Computed values

[PET-OMat-S (machine-learned potential)] tetragonal Cu2TaTiGe4 [P4mm, No. 99] (remark: without LO-TO splitting): highest Γ-point phonon frequency = 247 1/cm